Computed values

[PBEsol+DMFT] Sc3Co8Sn [P3m1]: largest long-lived d-shell local moment in the paramagnetic state = 0.499 Bohr magnetons, largest instantaneous d-shell magnetic moment = 1.515 Bohr magnetons
[PET-MAD-S 1.6 (machine-learned potential)] monoclinic Pt₃TeS₂Se₃ [Cm] (remark: doubtful: it includes the strain energy of another functional's geometry): formation enthalpy = -0.4 eV per atom
[DFT (PBEsol)] monoclinic Hg₃S₂Te [Cc]: wavenumber of the lowest-lying optical phonon at the Brillouin zone centre (negative if imaginary) = 22.04 cm⁻¹
[HSE06 hybrid DFT] Ge-III, (100) facet, 11.9-Å-thick slab passivated with hydrogen: theoretical min. direct gap = 1.617 eV
[r2SCAN meta-GGA] cubic CuMnFe₄O₈ [F4̄3m], neutral Li at an interstitial site (Liᵢ), simulation box of 28 atoms: maximum host-atom displacement = 0.762 Å
[SevenNet-0+D3(BJ) (machine-learned potential)] triclinic NbV₃O₁₀ [P1]: atomic volume = 11 Å³/atom
[DFT (PBEsol)] tetragonal Sr₄PbS₅ [I4/mmm], (100) facet, 4.2 Å thick layer: γ_surf = 0.7 J m⁻²
[HSE06 hybrid DFT] tetragonal TiVO₄ [I4₁md] (remark: doubtful): theoretical band gap = 1.8 eV